We ran HSE06 ΔSCF on r2SCAN+rVV10 geometries on a C atom (in CH2O; bonded to 2 H and O, and to O of the surface) of reacted HCHO (turned into CH3O2 (with OH from the slab, on Si)) on α-cristobalite SiO2(101) with 4.9 single silanols per nm² (coverage 0.61 per nm²) (remark: not checked against measurements; other products may be lower) and found that its shift in C 1s binding energy from that of C bonded to 2 H and O in HCHO vapor is -0.62 eV.